Compound  Symmetry  System  Theory  Remark  Result
BaSrCaFeO5  Imm2  -  PBEsol+SOC  doubtful: the k-mesh, or the interpolation on it, may be too coarse  maximum spin magnetic moment on a single atom 2.356 μB
Ca<sub>2</sub>PoTe  P4/mmm, No. 123  -  PBEsol+SOC  -  volume 32 Å³ per atom
Ti<sub>2</sub>TaSb  P4/mmm, No. 123  -  r2SCAN  -  volume 18 Å³ per atom
HfRuVN<sub>3</sub>  Imm2, No. 44  in the HfTiVN<sub>3</sub> lattice  PBEsol+DMFT  -  max. long-lived d moment (PM state) 1.271 μB; max. d-shell μ<sub>inst</sub> 1.996 μB; quasiparticle mass renormalisation 2.409
Ir<sub>2</sub>RhCu  I-4m2, No. 119  -  PBEsol  -  volume 13 Å³ per atom
LaYGeMoO<sub>8</sub>  I-4, No. 82  -  LC-ωPBE  doubtful: the cell and its end members may not have kept one structure  ΔH<sub>mix</sub> relative to La<sub>2</sub>GeMoO<sub>8</sub> (I-4) and Y<sub>2</sub>GeMoO<sub>8</sub> (I-4) 13.94 meV/atom
TiAg  Pm-3m, No. 221  -  TPSS  -  net magnetization 0.5 μB per atom
NiTa<sub>2</sub>S<sub>6</sub>  P4<sub>2</sub>/mnm, No. 136  -  MGGAC  -  DOS near E<sub>F</sub> (about ±0.4 eV) 0.380 states/eV per atom
ordered AgIn<sub>0.5</sub>Al<sub>0.5</sub>O<sub>2</sub>  P-3m1, No. 164  -  MACE-MPA-0+D3(BJ) (machine-learned potential)  -  stiffness matrix element C44 20.69 GPa; Poisson's ratio ν<sub>H</sub> in the Hill approximation 0.344
CaRhO<sub>6</sub>I  P312, No. 149  in the BaRhO<sub>6</sub>I lattice  r2SCAN  without LO-TO splitting  ω<sub>max</sub>(Γ) 603 cm⁻¹
BeMgSe<sub>2</sub>  P-4m2, No. 115  -  PBEsol  without LO-TO splitting  ω<sub>max</sub>(Γ) 508 cm⁻¹
TaTiNb<sub>4</sub>Si<sub>4</sub>  P4/m, No. 83  biaxial ε<sub>∥</sub> = +0.5%, (001) plane  rev-vdW-DF2  -  DOS near E<sub>F</sub> (about ±0.2 eV) 0.557 states/eV per atom